* Cu4Hg2SnGeSe8 (space group Amm2): MACE-MPA-0 (machine-learned potential) (remark: without LO-TO splitting) highest Γ-point phonon frequency 226 1/cm